DFT results

At the r2SCAN+rVV10 level, the ligand transfer F* + Hacac → acac* + HF, which hands acac to the added Ga atom (originally bonded to 6 F) on GaF3(01-12) with a single GaF3 unit added (2.01 nm² cell) shows an interatomic O-Ga distance in the activated complex (bond made by the reaction) of 1.87 Å, an interatomic H-F distance in the activated complex (bond made by the reaction) of 1.17 Å, an interatomic H-O distance in the activated complex (bond cleaved by the reaction) of 1.19 Å, an interatomic F-Ga distance in the activated complex (bond cleaved by the reaction) of 1.93 Å and a lower bound on the imaginary frequency of the transition state of 570 cm-1.